First-principles data

Q: What does DFT-HSE06 give for Sr₃SO₄F₄ in Pmma?
A: The E_f is -3.19 eV/atom.